Computed values

N_O with added F near the a-HfO2/a-In2O3 interface, a-In2O3 side of interface 1, d = 5.5 Å by r²SCAN (remark: one site in one model; includes a wider rearrangement of the stack; an unsure charge correction; its depth differs with its charge; not checked against measurements) => binding energy of F relative to interstitial F at 5.8 Å into the amorphous In2O3, positive for bound, EF at the a-In2O3 VBM 1.04 eV, E_bind (> 0 if bound) relative to interstitial F 5.8 Å into amorphous In2O3, EF at mid-gap (a-In2O3) 1.04 eV